First-principles data

transition-state theory on rev-vdW-DF2//r²SCAN+rVV10 predicts that Hf(NO3)4 adsorbed on a full inhibitor layer of aniline (bound by aniline → C6H6N* + ½ H2; 2.7 per nm²) on bare W(110) (1.48 nm² cell) (remark: not checked against measurements; the adsorbed precursor is ionized, so this holds only at about one per cell; with estimated vibrations) has a kB T² d ln k_des/dT for molecular desorption at 250 °C of 1.01 eV, a log10(k_des/s⁻¹) for molecular desorption at 150 °C of 5.6, a log10(k_des/s⁻¹) for molecular desorption at 250 °C of 7.9 and a log10(k_des/s⁻¹) for molecular desorption at 350 °C of 9.5. transition-state theory on optB88-vdW//r²SCAN+rVV10 predicts that tetrakis(dimethylamido)hafnium adsorbed on a full inhibitor layer of (dimethylamino)dimethyl(3,3,3-trifluoropropyl)silane (bound by SiMe2(C2H4CF3)(NMe2) + H* → SiC5H10F3* + C2H7N; 1.7 per nm²), less one molecule per cell, on amorphous HfO2 with 6.7 OH per nm² (1.19 nm² cell) (remark: not checked against measurements; one patch of a glass that a learned potential made; with estimated vibrations) has a kB T² d ln k_des/dT for molecular desorption at 250 °C of 1.46 eV, a log10(k_des/s⁻¹) for molecular desorption at 150 °C of 1.7, a log10(k_des/s⁻¹) for molecular desorption at 250 °C of 5.0 and a log10(k_des/s⁻¹) for molecular desorption at 350 °C of 7.3. transition-state theory on rev-vdW-DF2//r²SCAN+rVV10 gives bis(ethylcyclopentadienyl)manganese adsorbed on bare TiN(100) (1.16 nm² cell) (remark: not checked against measurements; crowded by its periodic images; the adsorbed molecule has a nearly broken bond; the gas's spin state is unsure) a kB T² d ln k_des/dT for molecular desorption at 250 °C of 1.68 eV, a log10(k_des/s⁻¹) for molecular desorption at 150 °C of 0.1, a log10(k_des/s⁻¹) for molecular desorption at 250 °C of 4.0, a log10(k_des/s⁻¹) for molecular desorption at 350 °C of 6.5 and a log10(k_des/s⁻¹) for molecular desorption at 450 °C of 8.4. transition-state theory on optB88-vdW//r²SCAN+rVV10 gives triisobutylaluminium adsorbed on a full inhibitor layer of aniline (bound by aniline → C6H6N* + ½ H2; 1.9 per nm²) on clean Ru(0001) (simulation cell cross-section 1.57 nm²) (remark: not checked against measurements; with estimated vibrations) a kB T² d ln k_des/dT for molecular desorption at 250 °C of 2.11 eV, a log10(k_des/s⁻¹) for molecular desorption at 150 °C of -5.6, a log10(k_des/s⁻¹) for molecular desorption at 250 °C of -0.8 and a log10(k_des/s⁻¹) for molecular desorption at 350 °C of 2.4. transition-state theory on r²SCAN+rVV10 predicts that MoCl5 adsorbed on a full inhibitor layer of (dimethylamino)dimethyl(3,3,3-trifluoropropyl)silane (bound by SiMe2(C2H4CF3)(NMe2) + H* → SiC5H10F3* + C2H7N; 2.1 per nm²), less one molecule per cell, on amorphous SiO2 with 4.1 OH per nm² (1.45 nm² cell) (remark: not checked against measurements; one patch of a glass that a learned potential made; the slab has a lower form; with estimated vibrations) has a kB T² d ln k_des/dT for molecular desorption at 400 °C of 0.89 eV, a log10 of the desorption prefactor of the molecularly adsorbed species in s⁻¹ at 400 °C of 17.8, a log10(k_des/s⁻¹) for molecular desorption at 250 °C of 9.2, a log10(k_des/s⁻¹) for molecular desorption at 400 °C of 11.2 and a log10(k_des/s⁻¹) for molecular desorption at 550 °C of 12.4.